RPBE run on W in Pm-3n, A15 structure, uniaxial tension along [110], all other stress components relaxed (remark: not checked against measurements; in r2SCAN an instability sets in before the peak) finished: engineering tensile strain at the peak stress = 20 %
r2SCAN run on TiSi2 in Cmcm, C49 structure, axes a < c < b, uniaxial tension along [010], other stresses relaxed (remark: not checked against measurements) finished: engineering tensile strain at the peak stress = 23.8 %